When Lu4S5O3 (Cm) is calculated with r²SCAN (remark: doubtful: the cell and its end members may not have kept one structure), the ΔE_mix vs. C2/m LuO2 and C2/m LuS2 is 86.58 meV/atom.